crystal  symmetry  method  result
triclinic C18H4CuF10N2O4  P-1  r2SCAN+rVV10  N 2p electron count per atom (filled states) 3.2; N 2p-band center vs. VBM (occupied states) -5.27 eV; H 1s electron count per atom (filled states) 0.6; H 1s-band center vs. VBM (occupied states) -6.40 eV; F 2p electron count per atom (filled states) 5.2; F 2p-band center vs. VBM (occupied states) -6.23 eV
Ti2Mn2CoRhGe2  P-4m2  r2SCAN meta-GGA  net spin moment 0.00 Bohr magnetons per atom
trigonal MnCd2Te3  P3m1  r2SCAN+rVV10  shortest Mn–Te bond length 2.72 Å; shortest Cd–Te bond length 2.81 Å
trigonal Cu2YGdO4  P-3m1  r2SCAN meta-GGA  shortest Cu–O bond length 1.80 Å; shortest Y–O bond length 2.29 Å; shortest Gd–O bond length 2.31 Å
In5Sn  C2/m  r2SCAN meta-GGA  In–In nearest-neighbor distance 3.06 Å; shortest In–Sn bond length 3.06 Å
orthorhombic InZn3Ba4  Pmm2  r2SCAN meta-GGA  main component V_zz of the EFG tensor at In 9.57 ×10²¹ V/m²; In quadrupolar asymmetry parameter η_Q 0.40; magnitude of C_Q(In) 179 MHz; highest zero-field quadrupole resonance frequency of the In nuclei 29.4 MHz
Rb2KRuO4  C2  r2SCAN meta-GGA  magnitude of C_Q(Ru) 22.1 MHz; highest zero-field quadrupole resonance frequency of the Ru nuclei 5.90 MHz
tetragonal Al2AuPdSr  P4/nmm  r2SCAN meta-GGA  heat of formation -0.76 eV/atom
monoclinic Ag3SbI2F6  C2/m  r2SCAN meta-GGA  effective mass of electrons 0.42 m_e
orthorhombic LaOSe  Cmce  r2SCAN meta-GGA  heat of formation -2.84 eV/atom
tetragonal Al3Zn4La2Ge  P-4m2  r2SCAN meta-GGA  Drude plasma frequency 3.67 eV; RMS Fermi velocity 6.27 ×10⁵ m/s; ρλ 25.0 ×10⁻¹⁶ Ω m²; ω_p,min 2.62 eV; plasma frequency along the direction where it is highest 4.09 eV; resistivity scaling figure of merit ρλ for the best axis 21.4 ×10⁻¹⁶ Ω m²
orthorhombic In3Au10Ca4  Cmce  r2SCAN meta-GGA  ε_2 at 0.5 eV excluding the intraband (Drude) term 117; ε_2 at 0.75 eV excluding the intraband (Drude) term 86; ε_2 at 1 eV excluding the intraband (Drude) term 66; ε_2 at 1.25 eV excluding the intraband (Drude) term 46; ε_2 at 1.5 eV excluding the intraband (Drude) term 30; ε_2 at 2 eV excluding the intraband (Drude) term 16